Calculated properties

1. Ni3PtSi4 (P21/m), (001) surface, no spin: r2SCAN meta-GGA electron work function 4.72 eV
2. CsCl-type CaCd (111) surface: r2SCAN meta-GGA electron work function 2.93 eV
3. Y₂MgGe₂ (221) surface (P4/mbm, No. 127): r2SCAN meta-GGA electron work function 3.60 eV
4. Hf₂CoGe₂ (112̄) surface (C2/m, No. 12), ISPIN = 1: r2SCAN meta-GGA electron work function 4.16 eV
5. half-Heusler MgCuSb (100) surface (F4̄3m, No. 216): r²SCAN+rVV10 electron work function 4.03 eV
6. Ti₈Si (110) surface (I4/mmm, No. 139): r2SCAN meta-GGA electron work function 4.21 eV
7. Dy₅Zn₃ (310) surface (I4/mcm, No. 140): r2SCAN meta-GGA electron work function 3.18 eV
8. Ag₂Te₂Se (111̄) surface (R3̄m, No. 166): r²SCAN+rVV10 electron work function 5.17 eV
9. Pd₆Au₅Bi (123) surface (Immm, No. 71): RPBE electron work function 4.81 eV
10. ZrIr (111) surface (Cmcm, No. 63): r2SCAN meta-GGA electron work function 3.86 eV
11. D03 Fe3Co (Fm-3m), (210) surface: r2SCAN meta-GGA electron work function 4.22 eV
12. LiHf₄N₅ (310) surface (I4/m, No. 87): r²SCAN+rVV10 electron work function 2.19 eV